Simulation summary

HFeS2 (Pnnm, #58) was studied in DFT (LDA), where its magnetic moment per atom equals 0.14 μB/atom.

Within WC, VNiPd (P4/nmm, #129) is found to have a magnetic moment per atom of 0.28 μB/atom.